Calculated properties

| Crystal | Symmetry | Case | Functional | Result |
|---|---|---|---|---|
| Al$_4$TaTi | Amm2, no. 38 | - | revTPSS | D(E) averaged from about 0.2 eV below to about 0.2 eV above E$_F$ 0.414 states/eV per atom |
| CrB-type strontium monosilicide | Cmcm, no. 63 | -1.2% (100) biaxial strain | DFT-LDA | D(E) averaged from about 0.2 eV below to about 0.2 eV above E$_F$ 0.387 states/eV per atom |
| Hf$_2$N$_5$Nb$_3$ | P$\bar{6}$m2, no. 187 | - | r2SCAN+rVV10 | D(E) averaged from about 0.2 eV below to about 0.2 eV above E$_F$ 0.333 states/eV per atom |
| InVP2Br2 | P-6m2 | +0.5% biaxial strain in the (0001) plane | DFT-LDA | D(E) averaged from about 0.2 eV below to about 0.2 eV above E$_F$ 0.579 states/eV per atom; energy relative to the unstrained structure 0.457 meV/atom; mean in-plane normal stress in the tension-positive convention 0.655 GPa |
| Nb$_2$Ru$_5$Ta$_3$ | P4/mmm, no. 123 | - | DFT-LDA | D(E) averaged from about 0.2 eV below to about 0.2 eV above E$_F$ 1.009 states/eV per atom |
| TaW$_2$ | Fmmm, no. 69 | - | SCAN | D(E) averaged from about 0.2 eV below to about 0.2 eV above E$_F$ 0.426 states/eV per atom; average electron speed at the Fermi level 8.199 10⁵ m/s |
| Ni$_3$Ru$_3$ScZr | P$\bar{4}$m2, no. 115 | - | DFT (PBEsol) | D(E) averaged from about 0.2 eV below to about 0.2 eV above E$_F$ 1.022 states/eV per atom |
| HfN$_4$TiZr$_2$ | Pmm2, no. 25 | - | rSCAN | D(E) averaged from about 0.2 eV below to about 0.2 eV above E$_F$ 0.350 states/eV per atom |
| In3Sb | Pmm2 | - | DFT (PBE) | D(E) averaged from about 0.2 eV below to about 0.2 eV above E$_F$ 0.500 states/eV per atom; average electron speed at the Fermi level 8.296 10⁵ m/s |
| CaFe$_2$O$_6$Pb | P4/mmm, no. 123 | - | DFT (PBEsol) | D(E) averaged from about 0.2 eV below to about 0.2 eV above E$_F$ 0.228 states/eV per atom; spin polarisation in the vicinity of the Fermi level -24.36 %; largest single-site spin moment (m$_{max}$) 2.886 μB |
| PPbSbZn$_2$ | P4mm, no. 99 | P = 4 GPa | r2SCAN meta-GGA | D(E) averaged from about 0.2 eV below to about 0.2 eV above E$_F$ 0.394 states/eV per atom |
| Al$_4$CoNi$_2$Ru | R$\bar{3}$m, no. 166 | - | r2SCAN meta-GGA | D(E) averaged from about 0.2 eV below to about 0.2 eV above E$_F$ 0.229 states/eV per atom; spin polarisation in the vicinity of the Fermi level 27.06 %; largest single-site spin moment (m$_{max}$) 1.232 μB |
| Ge$_3$IrNi$_3$Si | Pm, no. 6 | - | vdW-DF-cx | D(E) averaged from about 0.2 eV below to about 0.2 eV above E$_F$ 0.310 states/eV per atom |
| Pb3Ge5 | C222 | - | MS2 | D(E) averaged from about 0.2 eV below to about 0.2 eV above E$_F$ 0.469 states/eV per atom |
| Ag$_2$AlLi | Fm$\bar{3}$m, no. 225 | fixed LiAg$_2$In cell | DFT (PBE) | D(E) averaged from about 0.2 eV below to about 0.2 eV above E$_F$ 0.294 states/eV per atom; average electron speed at the Fermi level 11.64 10⁵ m/s |
| CInScTi | P$\bar{6}$m2, no. 187 | - | DFT (PBEsol) | D(E) averaged from about 0.2 eV below to about 0.2 eV above E$_F$ 0.615 states/eV per atom |